First-principles data

[PET-OMAD-S+D3(BJ) (machine-learned potential)] HfSSe (C2/m), applied [010]–[001] shear of +2.25%: energy relative to the unstrained cell = 1.705 meV/atom, shear stress = 1.138 GPa
[SevenNet-0+D3(BJ) (machine-learned potential)] zinc-blende InP (F-43m), -1.5% uniaxial strain along [110], other dimensions held: energy relative to the unstrained cell = 1.829 meV/atom, uniaxial stress, positive in tension = -1.539 GPa